Simulation summary

compound & symmetry & system & method & formation energy [eV] \\
\hline
Li-Sr-Bi compound LiSrBi & Pnma & neutral bismuth monovacancy (VBi), 24-atom cell, from the pure elements & GGA-PBEsol & 3.59 \\